Calculated properties

- Ru GB diffusion in bcc Mo (along the Σ3(112)[1-10] STGB): r2SCAN meta-GGA (remark: this method missed its lab check) Em of the substitutional Ru–Mo vacancy pair along [1-10] 1.45 eV, Em of the substitutional Ru–Mo vacancy pair along [11-1] 1.46 eV